PBEsol run on CsZn4BiAs2 in P4/mmm, at 1.5 GPa finished: N(E) within ~0.2 eV of E_F = 0.169 states/eV per atom
rev-vdW-DF2 run on TaW3Mo4 in Pmmm, +0.75% (100) biaxial strain finished: N(E) within ~0.2 eV of E_F = 0.544 states/eV per atom
r2SCAN run on Ta5Ru in C2/m, +3% uniaxial strain along [010], other dimensions held finished: N(E) within ~0.2 eV of E_F = 0.666 states/eV per atom, strain energy = 15.30 meV per atom, applied uniaxial stress (σ > 0 for tension) = 9.296 GPa
HSE06 run on V2Pt in Fmmm finished: N(E) within ~0.2 eV of E_F = 0.796 states/eV per atom, mean Fermi speed = 4.331 10⁵ m/s
HSEsol run on Hf3NbCN2 in I4mm finished: N(E) within ~0.2 eV of E_F = 0.287 states/eV per atom
HISS run on Mg6LaZr in P4/mmm finished: N(E) within ~0.2 eV of E_F = 0.468 states/eV per atom
AM05+SOC run on γ′-TiCo3, +0.75% (001) biaxial strain finished: N(E) within ~0.2 eV of E_F = 1.227 states/eV per atom, maximum local spin moment = 1.105 Bohr magnetons, highest atom-resolved orbital moment m_L in absolute value = 0.059 Bohr magnetons
LDA run on NbAl in Fd-3m finished: N(E) within ~0.2 eV of E_F = 0.835 states/eV per atom, mean Fermi speed = 3.762 10⁵ m/s
GAM run on MgPd3Pt2 in P-3m1 finished: N(E) within ~0.2 eV of E_F = 1.052 states/eV per atom, Voigt–Reuss–Hill shear modulus = 32.19 GPa, modulus of elasticity (Hill average) = 89.26 GPa, C11 = 232.1 GPa, C12 = 104.2 GPa, C13 = 57.02 GPa
r2SCAN run on HfZrAu2 in Pmmm finished: N(E) within ~0.2 eV of E_F = 0.979 states/eV per atom, mean Fermi speed = 4.913 10⁵ m/s, isotropically averaged Drude plasma energy = 6.529 eV, ⟨ρλ⟩ (orientational average) = 7.092 10⁻¹⁶ Ω m²
LAK run on W2TaMo3 in P2/m, in the Ti2TaMo3 lattice finished: N(E) within ~0.2 eV of E_F = 0.383 states/eV per atom
HSE06 run on Ti2NSb in P63/mmc finished: N(E) within ~0.2 eV of E_F = 0.349 states/eV per atom
r2SCAN run on NbVPt8 in Cmmm, on the lattice of NbVAu8 finished: N(E) within ~0.2 eV of E_F = 1.226 states/eV per atom
HSE06 run on Sc3Se2S2 in C2/m, +2% (001) biaxial strain finished: N(E) within ~0.2 eV of E_F = 0.240 states/eV per atom, strain energy = 7.853 meV per atom, average in-plane stress (σ_xx + σ_yy)/2 (tensile > 0) = 2.861 GPa
LDA (VWN) run on CrB-type scandium monosilicide finished: N(E) within ~0.2 eV of E_F = 0.545 states/eV per atom, mean Fermi speed = 4.027 10⁵ m/s
HISS run on vanadium monosulfide (VS) in Pnma, strained +1.5% in shear between [001] and [100] finished: N(E) within ~0.2 eV of E_F = 0.324 states/eV per atom, strain energy = 0.840 meV per atom, tangential stress = 1.413 GPa